Simulation summary

Te in P3₁21, substitutional antimony dopant (Sb_Te), 1 of 27 replaced by MACE-MPA-0 (machine-learned potential) (remark: doubtful: this method may have relaxed the cell to another structure than the given one) -> substitution energy -0.22 eV
NbW₃S₈ in Pmm2, neutral tungsten vacancy defect (v_W) (site 2 of 3), 24-atom cell, chemical potentials of the pure elements by PBE+D3(BJ) -> formation energy 5.46 eV
GeCSi₄ in P1̄ by HSE06@PBE -> calculated minimum direct band gap 1.159 eV
Zn₅S₂Se₃ in I4̄m2, (100) face, slab thickness = 8.0 Å by PBE+D4 -> ionisation energy 5.69 eV
SnSi₂Ge₃ in P1 by PBEsol -> cell parameter a 4.057 Å, length of lattice vector b 7.033 Å, length of lattice vector c 10.73 Å
CdZrN2 in R-3m, (10-10) surface, 5.7 Å film by PBE (remark: doubtful: it includes the strain energy of another functional's geometry) -> surface energy per unit area 1.75 J m⁻²
B20 CoGe in P213, (001) surface, 4.6 Å film by LDA -> surface energy per unit area 1.65 J m⁻²
rock-salt ScP in Fm3̄m, (001) face, slab thickness = 8.0 Å by r2SCAN (remark: doubtful: it includes the strain energy of another functional's geometry) -> surface energy per unit area 0.84 J m⁻²
Mg2Zn2S3Se in P3m1, (11-20) surface, 3.9 Å film by PBE0@PBE -> calculated minimum direct band gap 4.795 eV
NaGa₄ in I4/mmm, (100) face, slab thickness = 6.3 Å by PBEsol -> workfunction 3.87 eV
VGeO₄ in Cmmm, (010) face, slab thickness = 12.9 Å by PBEsol -> workfunction 5.33 eV
α-Ta₂C, (101̄0) face, slab thickness = 10.7 Å by PBEsol -> mean NN distance 2.146 Å, film thickness measured between the outermost atomic centers 9.386 Å, min. internuclear distance 2.091 Å
GeSi₅ in P3m1, (112̄0) face, 5.9 Å thick hydrogen-passivated film by r2SCAN+rVV10 -> ionisation energy 4.94 eV
C15 ZrMo2 in Fd-3m, neutral Zr vacancy, 24-atom cell, Mo-rich by PET-MAD-S 1.6 (machine-learned potential) -> formation energy 3.88 eV
Li₃PS₂Se₂ in P4̄2₁m, neutral lithium-on-selenium antisite defect (Li_Se), 32 atoms per supercell by PBE -> maximum atomic displacement in the host lattice 0.590 Å
CoNi₃Ge₂Si₂ in Pm by PBE -> volume 12.9 Å³/atom